{"compound": "Y₂PdGa₇", "space_group": "P4̄m2", "method": "DFT (r2SCAN)", "lattice constant a [Å]": 4.175, "lattice constant c [Å]": 10.66}
{"compound": "K₅SrNa₂Ag₄As₄", "space_group": "P1", "system": "near pair", "method": "vdW-DF-C09", "largest spin moment on one atom [μB]": 0.000}